{"formula": "MgZnO2 (Pmc21) with Mo on 6.25% of the Mg sites (1.3×10²¹ cm⁻³)", "case": "ordered alloy, periodic array of neutral dopants, at the undoped r2SCAN lattice, site symmetry 1, no spin-orbit coupling", "xc": "TASK on r2SCAN geometries", "remark": "not checked against measurements; another form is close in energy, and other methods may prefer it; its carriers are neither clearly free nor bound", "calculated mean E − E_VBM of the lowest majority-spin Mo d level in the gap [eV]": 2.49, "calculated bottom of the lowest majority-spin Mo d level in the gap (above the valence band edge) [eV]": 2.48, "calculated top of the lowest majority-spin molybdenum d state in the gap, referenced to the valence band top [eV]": 2.49, "percentage occupation of the lowest majority-spin Mo d-derived level in the band gap [%]": 100, "share on Mo of the lowest majority-spin Mo d level in the gap [%]": 79}